Computed values

Task: estimate the r2SCAN meta-GGA result for dissolved Al in NiSi2 in Fm-3m (rich limits set by the pure elements or spontaneous vacancies, ignoring other compounds) (remark: this method missed its lab check; this route is in doubt).
Answer: equilibrium activation energy Q for diffusion via Si vacancies in the Ni-rich limit, measured from its lowest-energy site 1.48 eV and activation energy for Si-vacancy-mediated diffusion at equilibrium under Si-rich conditions, referenced to the most stable site 1.65 eV

Task: estimate the optB86b-vdW on r2SCAN geometries result for Be dissolved in RuSi in Pm$\bar{3}$m (rich limits set by the pure elements or spontaneous vacancies, ignoring other compounds) (remark: the same calculation in r2SCAN missed its lab check; may not be converged with the cell's size; this route is in doubt).
Answer: equilibrium activation energy Q for diffusion via Si vacancies in the Ru-rich limit, measured from its lowest-energy site 2.11 eV and activation energy for Si-vacancy-mediated diffusion at equilibrium under Si-rich conditions, referenced to the most stable site 2.71 eV

Task: estimate the PBEsol on r2SCAN geometries result for In dissolved in RhSi in Pnma (rich limits set by the pure elements or spontaneous vacancies, ignoring other compounds) (remark: the same calculation in r2SCAN missed its lab check).
Answer: equilibrium activation energy Q for diffusion via Si vacancies in the Rh-rich limit, measured from its lowest-energy site 2.47 eV and activation energy for Si-vacancy-mediated diffusion at equilibrium under Si-rich conditions, referenced to the most stable site 4.96 eV

Task: estimate the RPBE on r2SCAN geometries result for Be dissolved in NiSi in Pnma (rich limits set by the pure elements or spontaneous vacancies, ignoring other compounds) (remark: the same calculation in r2SCAN missed its lab check).
Answer: equilibrium activation energy Q for diffusion via Si vacancies in the Ni-rich limit, measured from its lowest-energy site 1.53 eV and activation energy for Si-vacancy-mediated diffusion at equilibrium under Si-rich conditions, referenced to the most stable site 2.46 eV

Task: estimate the r2SCAN meta-GGA result for In dissolved in CoSi$_2$ in Fm$\bar{3}$m (rich limits set by the pure elements or spontaneous vacancies, ignoring other compounds) (remark: this method missed its lab check; may not be converged with the cell's size; this route is in doubt).
Answer: equilibrium activation energy Q for diffusion via Si vacancies in the Co-rich limit, measured from its lowest-energy site 2.83 eV and activation energy for Si-vacancy-mediated diffusion at equilibrium under Si-rich conditions, referenced to the most stable site 3.44 eV

Q: What does optB86b-vdW on r2SCAN geometries give for dissolved Co in IrSi in Pnma (rich limits set by the pure elements or spontaneous vacancies, ignoring other compounds) (remark: the same calculation in r2SCAN missed its lab check; this route is in doubt)?
A: The equilibrium activation energy Q for diffusion via Si vacancies in the Ir-rich limit, measured from its lowest-energy site is 3.83 eV and the activation energy for Si-vacancy-mediated diffusion at equilibrium under Si-rich conditions, referenced to the most stable site is 7.71 eV.